Simulation summary

Task: estimate the DFT-LDA result for the (100) Ni2Ti6N surface [C2/m] (film 15.1 angstroms in thickness).
Answer: DOS near E_F (about ±0.2 eV) 1.127 states/eV per atom

Task: estimate the AM05 result for Ga on the Pb site in Pb4CaS5 [I4/m] (substituted fraction x = 1/12) (remark: doubtful: it includes the strain energy of another functional's geometry).
Answer: ΔE_sub 0.98 eV

Q: What does DFT (PBEsol) give for a neutral Ge interstitial in ordered Sn0.5Ge0.5Se2 [Pc] (36 atoms per supercell, pure elements as reference)?
A: The E_f is 0.72 eV.

Q: What does r2SCAN+SOC give for an atomically thin sheet of WTa4Se10?
A: The work function φ is 5.41 eV.

Task: estimate the DFT (PBEsol) result for Hg substituting for In (site 3 of 3) in YIn6GaN8 [P-42m] (1 in 12).
Answer: ΔE_sub 3.08 eV

Q: What does N12 give for ZnCo3Te4O12 [P-1] (remark: not the ground state)?
A: The mean atomic volume is 11.6 Å3/atom.

Task: estimate the HSE06 hybrid DFT result for the neutral Ga vacancy (5-fold site) in Ga6NiCa [P4/mmm] (32 atoms per supercell, pure elements as reference) (remark: doubtful: it includes the strain energy of another functional's geometry).
Answer: E_f 0.71 eV

Q: What does DFT (PBEsol) give for the neutral Se vacancy in rocksalt lead monoselenide [Fm-3m] (supercell of 32 atoms) (remark: doubtful: the moment doesn't fit the electron count, so bands are partly filled on this k-mesh)?
A: The total spin magnetic moment of the cell is 0.750 Bohr magnetons and the largest atomic spin magnetic moment is 0.043 Bohr magnetons.